LiMgGaTeO6 (R3, No. 146) by HSE06 → computed energy gap 4.19 eV
thallium perrhenate (P213, No. 198) by HSE06 → computed energy gap 4.92 eV
TlBa2Ta3O10 (P4/mmm, No. 123) by HSE06 → computed energy gap 3.29 eV
ordered Hg0.5Zn0.5I2 (P21/m, No. 11) by HSE06+D3 → computed energy gap 2.49 eV